First-principles data

According to HSE06 ΔSCF on r2SCAN geometries, the O atom (of those within 4 Å) whose 1s level changes most at interstitial H (charge -1) in amorphous In-Ga-Zn oxide (In:Ga:Zn = 2:3:1) (remark: not checked against measurements; a learned potential made the glass; without the cell's charged background, about 0.2 eV higher per unit of positive charge; some sites include a lasting rearrangement of the glass; most sites probably have a lower form) has an avg. ΔBE(O 1s) (8 sites, vs. mean O BE of the defect-free film) of -0.50 eV, an O 1s binding energy minus its mean over O atoms in the defect-free film, lowest of 8 sites of -1.24 eV and a ΔBE(O 1s) relative to the O mean in the defect-free film (max of 8 sites) of 0.18 eV.